Calculated properties

NaLiPaTe3 [Cmcm, No. 63] by r²SCAN+rVV10 -> Pa 6d orbital occupancy per atom 2.6, Pa 5f orbital occupancy per atom 1.8, protactinium 5f band centre (filled states only, valence band top at zero) -0.69 eV, Te 5s orbital occupancy per atom 1.7, tellurium 5s band centre (filled states only, valence band top at zero) -10.79 eV, Te 5p orbital occupancy per atom 4.6
Sc3BO6 [Cmc2_1, No. 36] by r2SCAN -> enthalpy of formation -3.51 eV atom⁻¹